First-principles data

1. neptunium monotelluride (space group Pm-3m, cubic): HSE theoretical band-gap energy 0.00 eV
2. GaZn (space group Cmcm, orthorhombic): r²SCAN electric field gradient V_zz at Zn 2.22 ×10²¹ V/m², quadrupole asymmetry parameter for zinc 1, magnitude of the Zn quadrupole coupling constant 6.54 MHz, highest ν_NQR(Zn) 1.73 MHz, electric field gradient V_zz at Ga 3.02 ×10²¹ V/m², quadrupole asymmetry parameter for gallium 0.70